{"compound": "amorphous In-Ga-Zn oxide (In:Ga:Zn = 1:4:1)", "system": "O atom (neighbours Ga at 1.90 Å (which has 6 O), Ga at 2.00 Å (6 O), In at 2.14 Å (5 O)), defect-free, quenched sample 2, 1 eV broadening, energy scale calibrated to ZnO's measured peak", "method": "r2SCAN with half a core hole", "remark": "such values missed their lab check; a learned potential made the glass", "O K-edge absorption threshold (taken at a cross-section of 0.25 Mb) [eV]": 531.84, "E_centroid (O K-edge XAS, 528–548 eV) [eV]": 539.22, "O K-edge NEXAFS peak position (1st of 3) [eV]": 535.1, "O K-edge absorption peak energy (2nd of 3 peaks) [eV]": 540.2, "E_peak (O K-edge absorption, peak 3 of 3) [eV]": 544.6}
{"compound": "one H2O molecule on free-standing graphene with a trivacancy", "system": "in its physisorption well", "method": "r2SCAN+rVV10", "remark": "the molecule can also react with the sheet", "COM distance from the sheet midplane [Å]": 2.62, "lateral dist. from CoM to defect center [Å]": 0.10, "angle between the line from the molecule's O to the mean of its H and the normal that points away from the sheet [degrees]": 115, "Bader net charge Q_mol on the molecule [e]": -0.01, "closest H(molecule)···C(sheet) contact [Å]": 2.51, "closest O(molecule)···C(sheet) contact [Å]": 3.08}
{"compound": "In-Ga-O in the amorphous phase (In:Ga at. ratio 2:1)", "system": "In atom (bonded to 6 O at 2.08 to 2.36 Å) (the higher in coupling of 2 such), defect-free, quenched sample 4", "method": "r²SCAN", "remark": "such values missed their lab check, which had only other elements; a learned potential made the glass; the sign means little, as η is near 1", "¹¹⁵In quadrupolar coupling constant C_Q [MHz]": 131, "electric-field-gradient (EFG) asymmetry η": 0.95}
{"compound": "the reaction SiH3CH3* → CH3* + SiH3* on Ru/Si-terminated CsCl-type RuSi(110) precovered with 13.4 O per nm²", "system": "0.97 nm² cell", "method": "RPBE//rev-vdW-DF2", "remark": "the layer has a lower arrangement that the search missed; the surface itself rearranges; counts from the reactant's rearranged layer; the top may be too high, as its layer is in a higher form than the reactant's; may include a further rebuilding of the surface", "transition-state energy relative to the gas-phase reactant [eV]": 4.83}
{"compound": "(Ca, Ge) co-doped layered hexagonal AlN with 4.17% Ca and 4.17% Ge on the cation sites, layers held flat", "system": "stress-free, one quasi-random Al44Ca2Ge2N48 cell", "method": "PBEsol", "remark": "the same calculation in HSE06 missed its lab check", "calculated VBM–CBM gap (counting any defect levels) [eV]": 2.51}
{"compound": "Ga at the [11̄0] Σ11 (332) symmetric tilt grain boundary in bcc Mo", "system": "substituting for Mo 0.7 Å from the boundary plane, one solute atom per 0.93 nm²", "method": "r²SCAN", "remark": "this method missed its lab check", "energy change on moving the solute from a substitutional site in bulk Mo to the segregation site [eV]": -0.56}
{"compound": "Ru(0001) with 1 ML of H in fcc sites", "system": "N atom (in C16H40N4Ta, which has no bond to the surface; bonded to 2 C and Ta; one of 2 alike) of reacted Ta(NtBu)(NEt2)3 (turned into C16H40N4Ta (with H from the slab, with no bond to the surface)), coverage 0.63 per nm²", "method": "r2SCAN+rVV10", "remark": "other products may be lower", "bond distance R(N–C) [Å]": 1.47, "bond distance R(N–Ta) [Å]": 1.97, "z − z(top heavy atom of the adsorbate-free surface) [Å]": 4.5}
{"compound": "the reaction Al(N(CH3)2)3F* → Al(N(CH3)2)3* + F* on Al/Ru-terminated RuAl(110)", "method": "harmonic transition-state theory on RPBE//rev-vdW-DF2", "remark": "a much lower path may exist", "log10 of the forward rate coefficient in s⁻¹ at 200 °C": 5.2, "log10 of the forward rate coefficient in s⁻¹ at 300 °C": 6.8, "log10 of the forward rate coefficient in s⁻¹ at 400 °C": 7.9, "log10 of the site-normalized backward rate constant in s⁻¹ at unit coverages, 300 °C": 7.9}
{"compound": "single In adatom on the Pt(111) surface", "method": "PBEsol", "remark": "the same calculation in r2SCAN+rVV10 missed its lab check on metal adatoms", "energy change on adsorbing an isolated atom on the surface (negative if bound) [eV]": -4.049}
{"compound": "the aqueous cleavage of the Si-O bond of Si(OH)3-OH by H3PO4", "system": "2 further explicit waters, etchant at 1 mol/L, associative path", "method": "ωB97M-V/SMD//B3LYP-D4", "remark": "this method missed its lab check", "product-complex free energy at 25 °C, referenced to the free reactants [kJ mol⁻¹]": 8.6}
{"compound": "amorphous In-Ga-Zn oxide (In:Ga:Zn = 4:1:1)", "system": "In atom (neighbours O at 2.05, 2.15, 2.33, 2.40 and 2.52 Å; H at 1.77 Å; nearest metal Zn at 3.18 Å; 1.77 Å from the defect) at an O vacancy holding one H (charge -1; as H on metal; the missing O was bonded to 2 In, 1 Ga and 1 Zn; nearest metals Zn at 2.0 Å, In at 2.2 Å, In at 2.3 Å, Ga at 2.5 Å and Ga at 3.3 Å)", "method": "HSE06 on r2SCAN geometries", "remark": "such values missed their lab check, which had only other elements; a learned potential made the glass; it may ionize in a larger cell; metals trap two of the electrons, and in HSE06 such forms are almost never as stable as charge +1", "¹¹⁵In quadrupolar coupling constant C_Q [MHz]": -475, "electric-field-gradient (EFG) asymmetry η": 0.36}
{"compound": "amorphous In-Ga-Zn-O (In:Ga:Zn = 3:2:1)", "system": "Ga atom (bonded to 4 O; to 5 O without the defect; 3.92 Å from the defect) at an O vacancy with one H 6.8 Å away (charge +1; as H on metal; the missing O was bonded to 2 In, 1 Ga and 1 Zn; the metals nearest to the vacant site are Zn at 1.9 Å, In at 1.9 Å, Ga at 2.3 Å, In at 2.5 Å and In at 3.4 Å)", "method": "r²SCAN", "remark": "such values missed their lab check; a learned potential made the glass; includes a lasting rearrangement of the glass", "C_Q(⁷¹Ga) [MHz]": -10.4, "electric-field-gradient (EFG) asymmetry η": 0.76}